r2SCAN run on 4H-carborundum, As–N defect pair (As_Si–Nᵢ), 4H polytype, charge +1, C1 symmetry, local vibrational mode: the 4th highest of 4, in a phonon gap (remark: its lab check passed, but had no case like this) finished: change in harmonic vibrational frequency on ¹⁵N labelling of the ¹⁴N atom of the defect = -3.5 cm-1